Calculated properties

- bare W(110), H2O adsorbed on a full inhibitor layer of C6H6 (bound by C6H6 → C6H5* + ½ H2; 2.7 per nm²), 1.48 nm² cell, gas at 10 Pa: transition-state theory on r²SCAN+rVV10 (remark: this method missed its lab check on layers' densities and losses; includes a rearrangement of the surface) log10 θ_eq of the intact molecule at 250 °C, neglecting reactions -9.1
- bare (100) face of copper, MoCl5 adsorbed on a full inhibitor layer of butanethiol (bound by BuSH → C4H9S* + ½ H2; 5.9 per nm²), 1.01 nm² cell, gas at 10 Pa: transition-state theory on optB88-vdW//r²SCAN+rVV10 (remark: not checked against measurements; each molecule is taken to wait as the bound ion; the adsorbed precursor is ionized, so this holds only at about one per cell; with estimated vibrations) log10 θ_eq of the intact molecule at 400 °C, neglecting reactions -4.0